Computed values

compound  symmetry  case  method  result
Nb$_{2}$Se$_{3}$  P2$_{1}$/m  -  PET-MAD-S 1.6 (machine-learned potential)  formation energy -1.00 eV/atom
ordered Mo$_{0.5}$W$_{0.5}$Pt$_{2}$  Pmmm  1:1 superlattice  DFT-PBEsol  density of states within about 0.4 eV of the Fermi level 0.550 states/eV per atom